Crystal & Symmetry & Case & Theory & Mean Fermi velocity [10⁵ m/s] & Energy relative to the unstrained cell [meV/atom] & Mean in-plane stress, positive in tension [GPa] \\
\hline
PtCoO2 & R-3m & +1.5% biaxial strain in the (10-10) plane & DFT (PBEsol) & 5.284 & 7.580 & 7.744 \\